Computed values

Calculations on an O vacancy (charge +1; spin moment 1 μB; 3.2 Å into the amorphous HfO2 from the interface; nearest its centre are Hf at 2.1 Å, Hf at 2.2 Å and Hf at 2.4 Å) in a stack of HfO2 film on the Si(001) substrate with PBEsol on HSE06 geometries (remark: atoms' shifts narrowly missed their lab check; one small model of the interface) yield a defect-induced O 1s core-level binding energy shift (initial-state approximation, single atom at 2.8 Å from the defect centre, higher-valued of 2 groups there) of 0.33 eV, a change in O 1s binding energy on introducing the defect (initial-state model, 2-atom average at 2.9 Å from the defect centre) of 0.37 eV, a defect-induced initial-state O 1s core-level shift for one atom 3.0 Å from the defect center of 0.29 eV, a defect-induced initial-state O 1s core-level shift for one atom 3.1 Å from the defect center of 0.21 eV, a defect-induced initial-state O 1s core-level shift for one atom 3.2 Å from the defect center of 0.29 eV and a defect-induced initial-state O 1s core-level shift for one atom 3.3 Å from the defect center of 0.24 eV.
With PBEsol on HSE06 geometries, we obtain for Zn on Al's site (charge -1; 2.1 Å into the amorphous Al2O3 from the interface; nearest its centre are Zn at 0.0 Å, O at 1.9 Å and O at 1.9 Å) in a stack of a-Al2O3 on a-InGaZn4O7 (remark: atoms' shifts narrowly missed their lab check; one small model of the interface) a defect-induced O 1s BE shift without final-state effects (one atom 1.9 Å from the defect center, 3rd highest signed value of the 3 site types there) of -0.83 eV, a defect-induced O 1s BE shift without final-state effects (one atom 1.9 Å from the defect center, 2nd highest signed value of the 3 site types there) of -0.60 eV, a defect-induced O 1s core-level binding energy shift (initial-state approximation, single atom at 1.9 Å from the defect centre, highest-valued of 3 groups there) of -0.43 eV, a defect-induced initial-state O 1s core-level shift for one atom 2.1 Å from the defect center of -0.61 eV, a defect-induced initial-state O 1s core-level shift for one atom 2.6 Å from the defect center of -0.62 eV and an initial-state Al 2p BE shift due to the defect for the atom with the lower of 2 distinct values 2.9 Å from its center of -0.64 eV.
Calculations on interstitial F (1.7 Å into the amorphous HfO2 from the electrode's outer plane; nearest its centre are F at 0.0 Å, Ti at 2.0 Å and Hf at 2.1 Å) in a stack of TiN(001)/a-HfO2/TiN(001) stack with PBEsol on r2SCAN geometries (remark: atoms' shifts narrowly missed their lab check; one small model of the interface; the stack has a lower, rebuilt form; includes a wider rearrangement of the stack; atoms move off their sites) yield a defect-induced initial-state O 1s core-level shift for one atom 3.2 Å from the defect center of 0.23 eV, an initial-state O 1s BE shift due to the defect for the atom with the lower of 2 distinct values 3.6 Å from its center of -0.10 eV and a change in O 1s binding energy on introducing the defect (initial-state model, 2-atom average for the higher-valued of 2 kinds of site 3.6 Å from the defect centre) of 0.14 eV.
With PBEsol on HSE06 geometries, we obtain for interstitial H (charge -1; 3.3 Å into the Si0.5Ge0.5 from the interface; nearest its centre are H at 0.0 Å, Si at 1.7 Å and Si at 2.3 Å) in a stack of SiO2 on Si0.5Ge0.5(001) strained to Si (remark: atoms' shifts narrowly missed their lab check; one small model of the interface; the alloy is an ordered stand-in) a defect-induced initial-state O 1s core-level shift for one atom 3.9 Å from the defect center of -0.39 eV and a change in Si 2p binding energy on introducing the defect (initial-state model, 3-atom average at 4.3 Å from the defect centre) of -0.30 eV.